Computed values

Compound; Symmetry; System; Theory; Result
rhombohedral HgZnO2; #166; -; r2SCAN+rVV10; net magnetization 0.00 μB per atom
cubic AuBe; #221; (110) slab; PBE; vacuum work function 5.01 eV
antiperovskite Li3OCl; -; (100) slab; r2SCAN+rVV10; surface energy 0.62 J m-2
negatively charged NV center in cubic SiC with Sn at both a side site and a back site, a strain of (+1.2%, +0.6%, 0%) and isotopic abundances of 4.9% ¹³C and 2.5% ²⁹Si; -; -; VASP (HSE06) and PyCCE; "¹³C Fermi contact term at C1 121 MHz; number of nuclear memories per center 0.712; T2* 1.18 µs"
tetragonal KBiF4; #141; -; r2SCAN; computed energy gap 5.12 eV
trigonal ScCu2TlP2; #164; (0001) slab; r2SCAN; vacuum work function 3.69 eV
ScOF; Fdd2; (011) surface; r2SCAN; surface energy 0.86 J m-2
ReMn2Ni3; P4/mmm; -; PBE; "largest atomic magnetic moment 3.13 μ_B; magnetisation μ0M 0.00 T; absolute DOS spin polarization at EF 0.0 %; energy of the lowest non-ferromagnetic order relative to the ferromagnetic state -376 meV per magnetic atom"